Computed values

film of trigonal Sb$_{2}$Te(0001) on tetragonal Ca$_{2}$ZnN$_{2}$(001)
functional: r²SCAN+rVV10
remark: this method failed a lab check: work of separation
interface separation energy: 0.55 J/m²

C-terminated WC(0001) (tungsten carbide type) with a Zn(0001) overlayer
functional: r²SCAN+rVV10
work of interfacial separation per unit area: 2.72 J/m²
work of adhesion (limited to the metal's work of cohesion): 1.15 J/m²
equilibrium wetting angle θ$_{eq}$: 0 deg
interface spacing: 1.71 angstrom